Simulation summary

According to PBEsol, phosphorus on the silicon site (PSi) in ordered Sn0.125Ge0.75Si0.125 (space group Pm) (16.7% P) has a calculated occupied-unoccupied gap of 0.000 eV.
At the CAM-B3LYP level, bromine on the carbon site (BrC) in 3C-CSi (space group F-43m) (6.25% Br) (remark: doubtful: the moment doesn't fit the electron count, so bands are partly filled on this k-mesh) shows a calculated occupied-unoccupied gap of 0.000 eV, a total spin magnetic moment of the cell of 0.750 μB and a largest on-site spin moment of 0.019 μB.
At the HISS level, iridium on the tantalum site (IrTa) in B-O5Ta2 (25% Ir) shows a calculated occupied-unoccupied gap of 1.933 eV, a total spin magnetic moment of the cell of 2 μB and a largest on-site spin moment of 1.032 μB.
According to BEEF-vdW, a neutral Hf vacancy (site 3 of 3) in Hf3Ti2S2Se8 (space group P3m1) (45-atom cell) has a calculated occupied-unoccupied gap of 0.000 eV.
At the r2SCAN level, a neutral indium-site vacancy (VIn) (site 2 of 4) in As6BGaIn4 (space group P1) (36-atom cell) shows a calculated occupied-unoccupied gap of 0.000 eV.
At the AM05 level, a neutral oxygen-site vacancy (VO) (site 3 of 6) in AlCd3InO6 (space group R3m) (33-atom cell) shows a calculated occupied-unoccupied gap of 0.000 eV.
According to PBEsol, a neutral tellurium self-interstitial (Te(i)) in ordered PbSe0.375Te0.625 (space group P-4m2) (32-atom cell) has a calculated occupied-unoccupied gap of 0.167 eV.
According to HSE06, tin on the indium site (SnIn) (next to 1 As and 3 Sb) in AlAs2In3Sb2 (space group R3m) (1 in 12) has a calculated occupied-unoccupied gap of 0.000 eV.
According to HSE06, N substituting for As in SC16 GaAs (space group Pa-3) (1 in 16) has a calculated occupied-unoccupied gap of 0.000 eV.
At the r2SCAN+rVV10 level, a 2D sheet of HfS2Se2Ta (remark: doubtful: a missing or small moment may come from starting with too little spin, or none) shows a calculated occupied-unoccupied gap of 0.000 eV.
According to HSE06, Co substituting for Ti in TiO2-II (space group Pbcn) (6.25% Co) has a calculated occupied-unoccupied gap of 1.931 eV, a total spin magnetic moment of the cell of 1 μB and a largest on-site spin moment of 0.986 μB.
According to PBEsol, a neutral Sb vacancy (6-fold site) in MnSb4Se7 (space group C2/m) (36-atom cell) (remark: not the ground state; doubtful: the moment doesn't fit the electron count, so bands are partly filled on this k-mesh) has a calculated occupied-unoccupied gap of 0.000 eV.
According to PBEsol, Rh substituting for Pb in β-PbO2 (space group P42/mnm) (1 in 8) (remark: doubtful: the moment doesn't fit the electron count, so bands are partly filled on this k-mesh) has a calculated occupied-unoccupied gap of 0.000 eV.
At the r2SCAN0 level, barium on the cesium site (BaCs) in AgBr6Cs2Cu (space group I4/mmm) (25% Ba) shows a calculated occupied-unoccupied gap of 0.000 eV.
At the PBEsol level, tungsten on the zinc site (WZn) (site 1 of 3) in tetragonal P2Zn3 (1 in 24) shows a calculated occupied-unoccupied gap of 0.000 eV.
At the HSE06 level, gallium on the indium site (GaIn) (site 7 of 7) in As4In7P2Sb (space group Cm) (1 in 21) shows a calculated occupied-unoccupied gap of 0.000 eV.
According to r2SCAN+rVV10, hafnium on the niobium site (Hf(Nb)) in NbO5V (space group Pmn21) (25% Hf) has a calculated occupied-unoccupied gap of 0.999 eV.
At the PBEsol level, yttrium on the indium site (YIn) in zincblende InN (1 in 16) shows a calculated occupied-unoccupied gap of 0.000 eV.
At the HSE06 level, a neutral selenium-site vacancy (VSe) (site 3 of 4) in Ge7S3Se4 (space group Cm) (42-atom cell) shows a calculated occupied-unoccupied gap of 0.000 eV.
At the r2SCAN level, iridium on the cobalt site (IrCo) (3-fold site) in Co2O4Rb5 (space group P-1) (1 in 8) (remark: doubtful) shows a calculated occupied-unoccupied gap of 0.234 eV.
According to HSE06, antimony on the tin site (SbSn) (4-fold site) in Ru3Sn7 (space group Im-3m) (1 in 28) has a calculated occupied-unoccupied gap of 0.000 eV.
According to HSE06, calcium on the vanadium site (Ca(V)) in O5VY2 (space group C2/c) (1 in 4) has a calculated occupied-unoccupied gap of 2.292 eV, a total spin magnetic moment of the cell of 1 μB and a largest on-site spin moment of 0.933 μB.
At the r2SCAN+rVV10 level, phosphorus on the selenium site (PSe) (site 5 of 5) in ordered GaTe0.375Se0.625 (space group P3m1) (20% P) shows a calculated occupied-unoccupied gap of 0.000 eV.
According to r2SCAN+SOC, a neutral Cr-on-Si antisite in CrSi2 (space group Fddd) (36-atom cell) (remark: doubtful) has a calculated occupied-unoccupied gap of 0.042 eV.
At the HSE06 level, a neutral vanadium-site vacancy (v(V)) in O4TaV (space group P2/c) (24-atom cell) shows a calculated occupied-unoccupied gap of 2.182 eV, a total spin magnetic moment of the cell of 3 μB and a largest on-site spin moment of 0.859 μB.
According to HSE06, a neutral silicon-site vacancy (VSi) (site 3 of 3) in ordered Ge0.4Si0.6 (space group I-4m2) (30-atom cell) has a calculated occupied-unoccupied gap of 0.000 eV.
According to LC-ωPBE, AtLaNiO6 (space group P312) has a calculated occupied-unoccupied gap of 6.051 eV.
According to r2SCAN, iodine on the tellurium site (ITe) in AgHg2InTe4 (space group I-42m) (1 in 16) has a calculated occupied-unoccupied gap of 0.000 eV.
At the HSE06 level, a neutral In-on-Sb antisite (site 4 of 5) in In7P2Sb5 (space group Cm) (42-atom cell) (remark: doubtful: the moment doesn't fit the electron count, so bands are partly filled on this k-mesh) shows a calculated occupied-unoccupied gap of 0.000 eV, a total spin magnetic moment of the cell of 1 μB and a largest on-site spin moment of 0.089 μB.
At the LDA level, ordered In0.75Ga0.25Se (space group P3m1) shows a calculated occupied-unoccupied gap of 0.173 eV and a calculated width of the largest electronic gap close to EF of 0.214 eV.
At the HSE06 level, a neutral carbon self-interstitial (C(i)) in C3O3Rb (space group C2/m) (28-atom cell) shows a calculated occupied-unoccupied gap of 0.910 eV.
At the N12 level, neutral antisite indium on the aluminum sublattice (InAl) (next to 4 P) in Al2In5N2P5 (space group Imm2) (28-atom cell) shows a calculated occupied-unoccupied gap of 0.022 eV.